First-principles data

| formula | case | theory | remark | result |
|---|---|---|---|---|
| initially bare Si(100), with buckled dimers (p(2×2)), after adsorbing 1.7 H per nm² | 1.18 nm² cell | HSE06//r2SCAN+rVV10 | r2SCAN+rVV10 missed its lab check on level shifts | Ev of the slab relative to E_vac -5.44 eV; vacuum-aligned CBM energy of the slab -4.51 eV |
| amorphous SiO2 surface with 4.1 fluorine atoms per square nanometer | etch step (*O)SiF3 + COF2(g) → *OCOF + SiF4(g) (COF2 breaking the last Si-O back bond; once the site has reacted with 1 HF), initial coordination shell of the reacting Si: 3 F at 1.56, 1.57 and 1.57 Å plus 1 O at 1.61 Å, scissile bond 1.61 Å, supercell area 1.45 nm² | r2SCAN+rVV10 | one edge is a state of the slab's back; one patch of a glass that a learned potential made; one site of one small amorphous model; the surface is metastable, as it has a lower form | vacuum-aligned HOMO level of the starting slab -8.87 eV; LUMO level of the slab before the etch step (E_vac = 0) -2.41 eV; vacuum-aligned highest occupied level of the product slab, free of gaseous products -8.62 eV; E_LUMO − E_vac of the slab (after the step, any gaseous product desorbed) -2.18 eV |
| Si3N4 (amorphous, surface F: 4.3 nm⁻², surface NH: 4.3 nm⁻²) | etch step (*N)3SiF + F2(g) → (*N)2SiF2 + *NF (F2 breaking the Si-N back bond), at the Si atom initially bonded to one F (1.58 Å) and three N (1.73, 1.77, 1.80 Å), 1.80 Å bond cleaved, 1.16 nm² surface cell | r2SCAN+rVV10 | its edge-sharing tetrahedra may be unusually reactive; one patch of a glass that a learned potential made; one site of one small amorphous model; the surface is metastable, as it has a lower form | vacuum-aligned highest occupied level of the product slab, free of gaseous products -6.43 eV; E_LUMO − E_vac of the slab (after the step, any gaseous product desorbed) -2.79 eV; outward surface dipole change per cell from before to after the step, with any gas-phase product removed -0.15 e Å |